Computed values

Formula  System  Functional  Remark  Nuclear quadrupole coupling constant C_Q of ¹⁷O [MHz]  EFG asymmetry parameter η
amorphous InGaZnO4 of low density (5.24 g/cm³)  O atom (neighbours Ga at 1.85 Å (which has 4 O), Zn at 1.93 Å (4 O), In at 2.17 Å (6 O); 3.27 Å from the defect) at an O vacancy (charge 0; the missing O was bonded to 1 Ga and 2 Zn; nearest metals Ga at 1.6 Å, Zn at 1.7 Å, Zn at 2.1 Å, Zn at 2.9 Å and Ga at 3.0 Å)  HSE06 on r2SCAN geometries  such values missed their lab check; a learned potential made the glass; includes a lasting rearrangement of the glass  4.48  0.38